Calculated properties

ZrOsAs (#157), neutral C_i, 27-atom simulation cell
functional: HSE06
electronic density of states near the Fermi level (within about 0.4 eV): 0.259 states/eV per atom

Ag3SF2(010) (#71), 9.8 Å thick film
functional: MS-B86bl
E_vac − EF: 5.0 eV

NiSi (Pmmn), Co substituting for Si, 25% Co
functional: PBEsol
electronic density of states near the Fermi level (within about 0.4 eV): 0.795 states/eV per atom

Mg2HgZnSe4 (I-42m), (100) surface, 8.9 Å film
functional: N12
CBM depth below vacuum: 4.2 eV

Zr3S(010) (#63), 15.0 Å thick film
functional: r2SCAN
electronic density of states near the Fermi level (within about 0.2 eV): 0.911 states/eV per atom

Nb2Ru (#139), neutral V_Ru, 27-atom simulation cell
functional: r2SCAN
electronic density of states near the Fermi level (within about 0.4 eV): 0.829 states/eV per atom

K2SnZrSe4 (P2/m), neutral Se interstitial, 32-atom cell, from the pure elements
functional: PET-OMat-S (machine-learned potential)
defect formation enthalpy ΔHf: 0.8 eV

RbMgIrCl6 (#149), neutral V_Cl, 27-atom simulation cell
functional: PBEsol
total spin moment per cell: 1 Bohr magnetons
max. atomic spin moment ms: 0.556 Bohr magnetons